Calculated properties

BiCo4In4Sb3 (space group No. 215), +1% uniaxial deformation along [110] | OFR2 | DOS within ~0.4 eV of EF: 0.786 states/eV per atom
Sn4AuPdMg2Ba4 (space group No. 44) | PBEsol | DOS within ~0.4 eV of EF: 0.816 states/eV per atom | VRH shear modulus G: 13.11 GPa | Young's modulus E in the Hill approximation: 34.85 GPa | isotropic Poisson ratio (VRH): 0.330 | polycrystalline longitudinal sound velocity: 2.929 km/s | transverse elastic wave velocity in the polycrystal: 1.476 km/s